Simulation summary

An ordered monolayer of the phosphonic acid C12H27O3P (R-PO(OH)2 → RPO3* + H2, R = dodecyl) on bare (111)-oriented copper surface was studied in r2SCAN+rVV10 on rev-vdW-DF2 geometries (remark: not checked against measurements; a small difference, which magnifies errors), where its differential reaction energy per molecule from 3.64 to 4.55 molecules/nm² (negative = favorable) equals -3.3 eV.
Within r2SCAN+rVV10, an inhibitor layer of 1-octanethiol (bound by OctSH + NH2* → C8H17S* + NH3) on NH2/NH-terminated amorphous Si3N4 (4.3 NH2/nm², 4.3 NH/nm²) (surface cell area 1.16 nm²) (remark: this method missed its lab check on layers' densities and losses; one patch of a glass that a learned potential made; the slab has a lower form; this layer may not form) is found to have a coverage-dependent reaction energy per added molecule (0 to 0.9 molecules per nm²) of -0.71 eV, a coverage-dependent reaction energy per added molecule (0.9 to 1.7 molecules per nm²) of -0.62 eV, a coverage-dependent reaction energy per added molecule (1.7 to 2.6 molecules per nm²) of -0.36 eV, a coverage-dependent reaction energy per added molecule (2.6 to 3.4 molecules per nm²) of -0.26 eV and a coverage-dependent reaction energy per added molecule (3.4 to 4.3 molecules per nm²) of 0.14 eV.
Within HSE06-D3(BJ)//r2SCAN+rVV10, an inhibitor layer of (diethylamino)trimethylsilane (bound by SiMe3(NEt2) + H* → SiC3H9* + C4H11N) on amorphous HfO2 with 6.7×10¹⁴ OH/cm² (surface cell area 1.19 nm²) (remark: r2SCAN+rVV10 missed its lab check on layers' densities and losses; one patch of a glass that a learned potential made) is found to have a coverage-dependent reaction energy per added molecule (0 to 0.8 molecules per nm²) of -1.12 eV, a coverage-dependent reaction energy per added molecule (0.8 to 1.7 molecules per nm²) of -1.26 eV, a coverage-dependent reaction energy per added molecule (1.7 to 2.5 molecules per nm²) of -0.91 eV and a coverage-dependent reaction energy per added molecule (2.5 to 3.3 molecules per nm²) of -0.63 eV.
Within r2SCAN+rVV10, an inhibitor layer of phenylphosphonic acid (bound by PhPO3H2 + OH* → PC6H6O3* + H2O) on amorphous SiO2 with 4.1 OH per nm² (1.45 nm² cell) (remark: this method missed its lab check on layers' densities and losses; one patch of a glass that a learned potential made; the slab has a lower form) is found to have a coverage-dependent reaction energy per added molecule (0 to 0.7 molecules per nm²) of -0.96 eV, a coverage-dependent reaction energy per added molecule (0.7 to 1.4 molecules per nm²) of -0.76 eV, a coverage-dependent reaction energy per added molecule (1.4 to 2.1 molecules per nm²) of -1.35 eV, a coverage-dependent reaction energy per added molecule (2.1 to 2.8 molecules per nm²) of -0.48 eV, a coverage-dependent reaction energy per added molecule (2.8 to 3.4 molecules per nm²) of -0.36 eV and a coverage-dependent reaction energy per added molecule (3.4 to 4.1 molecules per nm²) of 0.06 eV.
Within r2SCAN+rVV10 on rev-vdW-DF2 geometries, an ordered monolayer of the amine C8H19N (R-NH2 → RNH2*, R = octyl) on bare (110)-oriented tungsten surface (remark: not checked against measurements; a small difference, which magnifies errors) is found to have a differential reaction energy per molecule from 3.54 to 4.04 molecules/nm² (negative = favorable) of -1.3 eV and a differential reaction energy per molecule from 4.04 to 4.72 molecules/nm² (negative = favorable) of -1.3 eV.
An inhibitor layer of trimethoxy(propyl)silane (bound by Si(nPr)(OMe)3 → SiC5H13O2* + CH2O* + ½ H2) on Mo (110), bare (surface cell area 1.54 nm²) was studied in RPBE//r2SCAN+rVV10 (remark: r2SCAN+rVV10 missed its lab check on layers' densities and losses; its electronic state is in doubt; the first product reacted further), where its coverage-dependent reaction energy per added molecule (2 to 2.6 molecules per nm²) equals 4.53 eV.
Within ωB97M-V//r2SCAN+rVV10, an inhibitor layer of imidazole (bound by imidazole → imidazole*) on amorphous Al2O3 with 7.2×10¹⁴ OH/cm² (surface cell area 1.11 nm²) (remark: r2SCAN+rVV10 missed its lab check on layers' densities and losses; one more molecule would fit; one patch of a glass that a learned potential made; the slab has a lower form) is found to have a coverage-dependent reaction energy per added molecule (0.9 to 1.8 molecules per nm²) of -1.15 eV and a coverage-dependent reaction energy per added molecule (1.8 to 2.7 molecules per nm²) of -0.64 eV.
An inhibitor layer of 1,2,4-triazole (bound by triazole → C2H3N3*) on bare Ru(0001) (1.57 nm² cell) was studied in r2SCAN+rVV10 (remark: this method missed its lab check on layers' densities and losses), where its coverage-dependent reaction energy per added molecule (0 to 0.6 molecules per nm²) equals -3.58 eV, its coverage-dependent reaction energy per added molecule (0.6 to 1.3 molecules per nm²) equals -3.29 eV, its coverage-dependent reaction energy per added molecule (1.3 to 1.9 molecules per nm²) equals -3.15 eV, its coverage-dependent reaction energy per added molecule (1.9 to 2.5 molecules per nm²) equals -3.34 eV, its coverage-dependent reaction energy per added molecule (2.5 to 3.2 molecules per nm²) equals -3.03 eV and its coverage-dependent reaction energy per added molecule (3.2 to 3.8 molecules per nm²) equals -2.96 eV.
An inhibitor layer of bis(dimethylamino)dimethylsilane (bound by SiMe2(NMe2)2 → SiC4H12N* + C2H6N*) on bare TiN(100) (1.78 nm² cell) was studied in optB88-vdW//r2SCAN+rVV10 (remark: r2SCAN+rVV10 missed its lab check on layers' densities and losses), where its coverage-dependent reaction energy per added molecule (0 to 0.6 molecules per nm²) equals -1.41 eV, its coverage-dependent reaction energy per added molecule (0.6 to 1.1 molecules per nm²) equals -1.55 eV and its coverage-dependent reaction energy per added molecule (1.1 to 1.7 molecules per nm²) equals 0.96 eV.
Within r2SCAN+rVV10 on rev-vdW-DF2 geometries, an ordered monolayer of the thiol C11H24OS (R-SH → RS* + ½ H2, R = 11-hydroxyundecyl) on bare (0001)-oriented cobalt surface (remark: not checked against measurements; a small difference, which magnifies errors) is found to have a differential reaction energy per molecule from 3.81 to 4.76 molecules/nm² (negative = favorable) of -2.8 eV and a differential reaction energy per molecule from 4.76 to 5.44 molecules/nm² (negative = favorable) of -3.2 eV.